When MgY2Te4 (R-3m) (on the lattice of MgBi2Te4) is calculated with r2SCAN+D3(BJ), the lowest ω$_{opt}$(Γ) (< 0 if imaginary) is 32.45 cm-1.
When PdZn2 (Fm-3m) is calculated with MACE-MPA-0 (machine-learned potential), the lowest ω$_{opt}$(Γ) (< 0 if imaginary) is 136.8 cm-1.
When Cd$_3$ZnO$_4$ (P-43m) (+1% biaxial strain parallel to (110), zero out-of-plane strain) is calculated with PBEsol, the lowest ω$_{opt}$(Γ) (< 0 if imaginary) is 75.89 cm-1.
We ran HSE06 on HfV$_2$N (P4/nmm) and found that its lowest ω$_{opt}$(Γ) (< 0 if imaginary) is -139.9 cm-1.